First-principles data

At the r2SCAN level, LaYCo2 (Amm2) shows a plasma frequency ω_p of 1.20 eV, a r.m.s. Fermi speed of 2.24 ×10⁵ m/s, a resistivity–mean free path product (ρλ) of 81.5 ×10⁻¹⁶ Ω m², a minimum plasma energy ħω_p of 1.03 eV, a maximum Drude plasma frequency of 1.42 eV and a ρ_0λ along the best axis of 63.2 ×10⁻¹⁶ Ω m².
At the r2SCAN level, triclinic CoLa₂ (P1̄) shows a plasma frequency ω_p of 2.27 eV, a r.m.s. Fermi speed of 2.98 ×10⁵ m/s, a resistivity–mean free path product (ρλ) of 30.7 ×10⁻¹⁶ Ω m², a minimum plasma energy ħω_p of 1.80 eV, a maximum Drude plasma frequency of 2.71 eV and a ρ_0λ along the best axis of 22.7 ×10⁻¹⁶ Ω m².
According to r2SCAN, hexagonal Fe₁₂P₇U₂ (P6̄) has a plasma frequency ω_p of 0.98 eV, a r.m.s. Fermi speed of 1.15 ×10⁵ m/s, a resistivity–mean free path product (ρλ) of 70.7 ×10⁻¹⁶ Ω m², a minimum plasma energy ħω_p of 0.49 eV, a maximum Drude plasma frequency of 1.54 eV and a ρ_0λ along the best axis of 31.4 ×10⁻¹⁶ Ω m².
According to r2SCAN, tetragonal FeGa₅Ti (P4/mmm) has a plasma frequency ω_p of 3.41 eV, a r.m.s. Fermi speed of 4.39 ×10⁵ m/s, a resistivity–mean free path product (ρλ) of 19.9 ×10⁻¹⁶ Ω m², a minimum plasma energy ħω_p of 3.19 eV, a maximum Drude plasma frequency of 3.51 eV and a ρ_0λ along the best axis of 18.8 ×10⁻¹⁶ Ω m².
According to r2SCAN, monoclinic Au₃Y₃Zn₈ (C2/m) has a plasma frequency ω_p of 3.70 eV, a r.m.s. Fermi speed of 4.55 ×10⁵ m/s, a resistivity–mean free path product (ρλ) of 18.8 ×10⁻¹⁶ Ω m², a minimum plasma energy ħω_p of 2.79 eV, a maximum Drude plasma frequency of 4.62 eV and a ρ_0λ along the best axis of 12.7 ×10⁻¹⁶ Ω m².
According to r2SCAN, hexagonal Mn₂Ru (P6₃/mmc) has a plasma frequency ω_p of 2.13 eV, a r.m.s. Fermi speed of 1.66 ×10⁵ m/s, a resistivity–mean free path product (ρλ) of 20.0 ×10⁻¹⁶ Ω m², a minimum plasma energy ħω_p of 1.66 eV, a maximum Drude plasma frequency of 2.33 eV and a ρ_0λ along the best axis of 16.9 ×10⁻¹⁶ Ω m².
According to r2SCAN, monoclinic Hf₂N₆YZr₃ (C2/m) has a plasma frequency ω_p of 6.34 eV, a r.m.s. Fermi speed of 8.10 ×10⁵ m/s, a resistivity–mean free path product (ρλ) of 10.7 ×10⁻¹⁶ Ω m², a minimum plasma energy ħω_p of 5.46 eV, a maximum Drude plasma frequency of 6.89 eV and a ρ_0λ along the best axis of 9.50 ×10⁻¹⁶ Ω m².
At the r²SCAN+rVV10 level, monoclinic AsBa₆Pd₂ (C2/m) shows a plasma frequency ω_p of 1.47 eV, a r.m.s. Fermi speed of 2.94 ×10⁵ m/s, a resistivity–mean free path product (ρλ) of 70.7 ×10⁻¹⁶ Ω m², a minimum plasma energy ħω_p of 1.24 eV, a maximum Drude plasma frequency of 1.65 eV and a ρ_0λ along the best axis of 56.7 ×10⁻¹⁶ Ω m².
According to r2SCAN, tetragonal BBaIr₂Zn₂ (P4/mmm) has a plasma frequency ω_p of 3.77 eV, a r.m.s. Fermi speed of 5.44 ×10⁵ m/s, a resistivity–mean free path product (ρλ) of 19.5 ×10⁻¹⁶ Ω m², a minimum plasma energy ħω_p of 3.75 eV, a maximum Drude plasma frequency of 3.81 eV and a ρ_0λ along the best axis of 18.4 ×10⁻¹⁶ Ω m².
According to r2SCAN, tetragonal HfMg₅Sc₄ (P4/mmm) has a plasma frequency ω_p of 3.10 eV, a r.m.s. Fermi speed of 2.99 ×10⁵ m/s, a resistivity–mean free path product (ρλ) of 17.4 ×10⁻¹⁶ Ω m², a minimum plasma energy ħω_p of 2.46 eV, a maximum Drude plasma frequency of 3.37 eV and a ρ_0λ along the best axis of 14.9 ×10⁻¹⁶ Ω m².
At the r2SCAN level, cubic MgY₇ (Fm3̄m) shows a plasma frequency ω_p of 2.32 eV, a r.m.s. Fermi speed of 2.10 ×10⁵ m/s and a resistivity–mean free path product (ρλ) of 21.4 ×10⁻¹⁶ Ω m².
At the r2SCAN level, Ba3Ni(CN)3 (P63/m) shows a plasma frequency ω_p of 1.43 eV, a r.m.s. Fermi speed of 2.89 ×10⁵ m/s, a resistivity–mean free path product (ρλ) of 71.4 ×10⁻¹⁶ Ω m², a minimum plasma energy ħω_p of 0.86 eV, a maximum Drude plasma frequency of 2.17 eV and a ρ_0λ along the best axis of 32.3 ×10⁻¹⁶ Ω m².
At the r2SCAN level, rhombohedral Ni₃RhY₂ (R3̄m) shows a plasma frequency ω_p of 3.70 eV, a r.m.s. Fermi speed of 2.84 ×10⁵ m/s, a resistivity–mean free path product (ρλ) of 11.2 ×10⁻¹⁶ Ω m², a minimum plasma energy ħω_p of 3.69 eV, a maximum Drude plasma frequency of 3.70 eV and a ρ_0λ along the best axis of 11.1 ×10⁻¹⁶ Ω m².
At the r2SCAN level, monoclinic Ca₄Ga₂Si₅ (P2/m) shows a plasma frequency ω_p of 3.50 eV, a r.m.s. Fermi speed of 6.42 ×10⁵ m/s, a resistivity–mean free path product (ρλ) of 27.0 ×10⁻¹⁶ Ω m², a minimum plasma energy ħω_p of 3.26 eV, a maximum Drude plasma frequency of 3.90 eV and a ρ_0λ along the best axis of 23.7 ×10⁻¹⁶ Ω m².
At the r2SCAN level, tetragonal CuGa₅Sc (P4/mmm) shows a plasma frequency ω_p of 6.27 eV, a r.m.s. Fermi speed of 8.43 ×10⁵ m/s, a resistivity–mean free path product (ρλ) of 11.3 ×10⁻¹⁶ Ω m², a minimum plasma energy ħω_p of 5.37 eV, a maximum Drude plasma frequency of 6.68 eV and a ρ_0λ along the best axis of 10.5 ×10⁻¹⁶ Ω m².
At the r2SCAN level, orthorhombic HfMnTi (Imma) shows a plasma frequency ω_p of 2.38 eV, a r.m.s. Fermi speed of 1.90 ×10⁵ m/s, a resistivity–mean free path product (ρλ) of 19.9 ×10⁻¹⁶ Ω m², a minimum plasma energy ħω_p of 2.13 eV, a maximum Drude plasma frequency of 2.72 eV and a ρ_0λ along the best axis of 16.6 ×10⁻¹⁶ Ω m².
At the r2SCAN level, monoclinic BCa₃Ir₂ (C2/c) shows a plasma frequency ω_p of 3.22 eV, a r.m.s. Fermi speed of 4.69 ×10⁵ m/s, a resistivity–mean free path product (ρλ) of 23.9 ×10⁻¹⁶ Ω m², a minimum plasma energy ħω_p of 2.05 eV, a maximum Drude plasma frequency of 4.67 eV and a ρ_0λ along the best axis of 12.4 ×10⁻¹⁶ Ω m².
According to r2SCAN, SrSc4S6 (Cmcm) has a plasma frequency ω_p of 2.57 eV, a r.m.s. Fermi speed of 3.56 ×10⁵ m/s, a resistivity–mean free path product (ρλ) of 28.6 ×10⁻¹⁶ Ω m², a minimum plasma energy ħω_p of 0.82 eV, a maximum Drude plasma frequency of 3.33 eV and a ρ_0λ along the best axis of 18.2 ×10⁻¹⁶ Ω m².
At the r²SCAN+U level, TiTa2O6 (C2/m) shows a plasma frequency ω_p of 1.43 eV, a r.m.s. Fermi speed of 1.92 ×10⁵ m/s, a resistivity–mean free path product (ρλ) of 51.9 ×10⁻¹⁶ Ω m², a minimum plasma energy ħω_p of 0.90 eV, a maximum Drude plasma frequency of 2.03 eV and a ρ_0λ along the best axis of 29.9 ×10⁻¹⁶ Ω m².
At the r2SCAN level, monoclinic Ag₃Au₂Sr₂ (C2/m) shows a plasma frequency ω_p of 4.74 eV, a r.m.s. Fermi speed of 8.11 ×10⁵ m/s, a resistivity–mean free path product (ρλ) of 18.4 ×10⁻¹⁶ Ω m², a minimum plasma energy ħω_p of 3.68 eV, a maximum Drude plasma frequency of 5.35 eV and a ρ_0λ along the best axis of 15.2 ×10⁻¹⁶ Ω m².
According to r2SCAN, NdRh2Ge2 (I4/mmm) has a plasma frequency ω_p of 4.04 eV, a r.m.s. Fermi speed of 4.39 ×10⁵ m/s, a resistivity–mean free path product (ρλ) of 15.9 ×10⁻¹⁶ Ω m², a minimum plasma energy ħω_p of 3.38 eV, a maximum Drude plasma frequency of 5.11 eV and a ρ_0λ along the best axis of 11.1 ×10⁻¹⁶ Ω m².
According to r2SCAN, hexagonal BiGa₄In (P6/mmm) has a plasma frequency ω_p of 7.18 eV, a r.m.s. Fermi speed of 10.8 ×10⁵ m/s, a resistivity–mean free path product (ρλ) of 10.8 ×10⁻¹⁶ Ω m², a minimum plasma energy ħω_p of 6.43 eV, a maximum Drude plasma frequency of 7.53 eV and a ρ_0λ along the best axis of 9.65 ×10⁻¹⁶ Ω m².
At the r2SCAN level, orthorhombic Au₃Ba₈Rh (C222) shows a plasma frequency ω_p of 1.59 eV, a r.m.s. Fermi speed of 2.90 ×10⁵ m/s, a resistivity–mean free path product (ρλ) of 62.2 ×10⁻¹⁶ Ω m², a minimum plasma energy ħω_p of 1.45 eV, a maximum Drude plasma frequency of 1.72 eV and a ρ_0λ along the best axis of 56.2 ×10⁻¹⁶ Ω m².
According to r2SCAN, LuRuH4 (Ama2) has a plasma frequency ω_p of 3.77 eV, a r.m.s. Fermi speed of 6.75 ×10⁵ m/s, a resistivity–mean free path product (ρλ) of 24.5 ×10⁻¹⁶ Ω m², a minimum plasma energy ħω_p of 1.11 eV, a maximum Drude plasma frequency of 6.32 eV and a ρ_0λ along the best axis of 8.76 ×10⁻¹⁶ Ω m².
According to r2SCAN, tetragonal Co₉NdSi₄ (I4/mcm) has a plasma frequency ω_p of 2.29 eV, a r.m.s. Fermi speed of 2.66 ×10⁵ m/s, a resistivity–mean free path product (ρλ) of 29.0 ×10⁻¹⁶ Ω m², a minimum plasma energy ħω_p of 2.24 eV, a maximum Drude plasma frequency of 2.39 eV and a ρ_0λ along the best axis of 26.9 ×10⁻¹⁶ Ω m².
According to r2SCAN, orthorhombic CCoTi₃ (Cmcm) has a plasma frequency ω_p of 1.99 eV, a r.m.s. Fermi speed of 1.84 ×10⁵ m/s, a resistivity–mean free path product (ρλ) of 24.6 ×10⁻¹⁶ Ω m², a minimum plasma energy ħω_p of 1.47 eV, a maximum Drude plasma frequency of 2.72 eV and a ρ_0λ along the best axis of 13.7 ×10⁻¹⁶ Ω m².
At the r2SCAN level, rhombohedral AgAtCa₂O₆ (R3) shows a plasma frequency ω_p of 0.40 eV, a r.m.s. Fermi speed of 1.39 ×10⁵ m/s, a resistivity–mean free path product (ρλ) of 515 ×10⁻¹⁶ Ω m², a minimum plasma energy ħω_p of 0.37 eV, a maximum Drude plasma frequency of 0.45 eV and a ρ_0λ along the best axis of 407 ×10⁻¹⁶ Ω m².
At the r2SCAN level, BaIr2BP (I4mm) shows a plasma frequency ω_p of 2.76 eV, a r.m.s. Fermi speed of 4.87 ×10⁵ m/s, a resistivity–mean free path product (ρλ) of 32.2 ×10⁻¹⁶ Ω m², a minimum plasma energy ħω_p of 2.67 eV, a maximum Drude plasma frequency of 2.93 eV and a ρ_0λ along the best axis of 28.2 ×10⁻¹⁶ Ω m².
At the r2SCAN level, monoclinic BCuPt₃ (C2/m) shows a plasma frequency ω_p of 5.39 eV, a r.m.s. Fermi speed of 6.82 ×10⁵ m/s, a resistivity–mean free path product (ρλ) of 12.4 ×10⁻¹⁶ Ω m², a minimum plasma energy ħω_p of 4.99 eV, a maximum Drude plasma frequency of 5.89 eV and a ρ_0λ along the best axis of 10.5 ×10⁻¹⁶ Ω m².
According to r2SCAN, tetragonal CuNiZn₂ (P4/mmm) has a plasma frequency ω_p of 7.39 eV, a r.m.s. Fermi speed of 7.95 ×10⁵ m/s, a resistivity–mean free path product (ρλ) of 8.23 ×10⁻¹⁶ Ω m², a minimum plasma energy ħω_p of 6.60 eV, a maximum Drude plasma frequency of 8.75 eV and a ρ_0λ along the best axis of 6.64 ×10⁻¹⁶ Ω m².
According to r2SCAN, tetragonal Hf₂Pd₃Pt (P4mm) has a plasma frequency ω_p of 4.48 eV, a r.m.s. Fermi speed of 4.79 ×10⁵ m/s, a resistivity–mean free path product (ρλ) of 12.9 ×10⁻¹⁶ Ω m², a minimum plasma energy ħω_p of 3.65 eV, a maximum Drude plasma frequency of 4.84 eV and a ρ_0λ along the best axis of 11.4 ×10⁻¹⁶ Ω m².
According to r2SCAN, orthorhombic Mo₆TiV₅ (Immm) has a plasma frequency ω_p of 6.78 eV, a r.m.s. Fermi speed of 5.38 ×10⁵ m/s, a resistivity–mean free path product (ρλ) of 6.48 ×10⁻¹⁶ Ω m², a minimum plasma energy ħω_p of 6.22 eV, a maximum Drude plasma frequency of 7.49 eV and a ρ_0λ along the best axis of 5.46 ×10⁻¹⁶ Ω m².